- SnPt$_3$Sr$_2$ in R$\bar{3}$m: r2SCAN volume 21.4 Å³ per atom
- Cm$_4$TiO$_4$Se$_4$ in C2/m: r2SCAN electrons per atom (filled shells, Cm 6d) 1.4, band centre from the valence band top (filled shells, Cm 6d) -3.40 eV, electrons per atom (filled shells, Cm 5f) 7.1, band centre from the valence band top (filled shells, Cm 5f) -2.10 eV, electrons per atom (filled shells, Ti 3d) 2.2, band centre from the valence band top (filled shells, Ti 3d) -3.33 eV
- Pt$_3$RhMo in Cm: r2SCAN volume 15.0 Å³ per atom
- Al$_5$AuPtSr in Imm2: r2SCAN nearest neighbours (Pt–Al) 2.39 Å, nearest neighbours (Au–Al) 2.46 Å, nearest neighbours (Sr–Au) 3.29 Å